{"formula": "Ta2MoC2", "sg": "P4/mmm", "xc": "r²SCAN", "magnetization M [μB/atom]": 0.00}